First-principles data

According to rev-vdW-DF2 on r2SCAN+rVV10 geometries, the reaction Nb-O + H2O → Nb-OH + H-O of one molecule with one Nb-O bond in Nb2O5 glass (for one representative 2.05 Å Nb–O bond, attacked Nb coordinated by 7 O, leaving O by 2 Nb, Nb–O–Nb angle 110°) (remark: not checked against measurements; a learned potential made the glass; other bonds change too; the search is unsure in glasses with a metal) has a reactant complex energy with respect to the isolated molecule and the empty glass of -0.76 eV.
At the r2SCAN+rVV10 level, the reaction Si-N + CH3OH → Si-OCH3 + H-N of one molecule with one Si-N bond in hydrogenated amorphous silicon carbon nitride (SiCN:H) with 39 at.% H (model composition Si36N22C28H54) (for cleavage of one 1.79 Å bond chosen for its low final-state energy, with attack on Si bound to 4 N and the leaving N bridging 3 Si at 112° and 127° to the cleaved bond) (remark: not checked against measurements; the glass is a bond-switching model) shows a reactant complex energy with respect to the isolated molecule and the empty glass of -0.54 eV.
At the r2SCAN on r2SCAN+rVV10 geometries level, the reaction Si-O + H2O → Si-OH + H-O of one molecule with one Si-O bond in a-SiO2 with OH:Si = 1:6 (Si36O75H6 cell) (single reaction site picked for a low TS: breaking bond 1.63 Å, first shell of attacked Si 4 O, first shell of leaving O 2 Si, angle at leaving atom 138°) (remark: not checked against measurements; the glass is a bond-switching model) shows a reactant complex energy with respect to the isolated molecule and the empty glass of -0.25 eV.
At the r2SCAN on r2SCAN+rVV10 geometries level, the reaction Si-Si + HF → Si-F + H-Si of one molecule with one Si-Si bond in Si40O70 model of amorphous SiOₓ with x = 1.75 (at one 2.35 Å bond picked for a low product, with the attacked Si bonded to 3 O and 1 Si, and the leaving Si to 3 O and 1 Si at angles of 106°, 111° and 113° to the bond) (remark: not checked against measurements; the glass is a bond-switching model) shows a reactant complex energy with respect to the isolated molecule and the empty glass of -0.36 eV.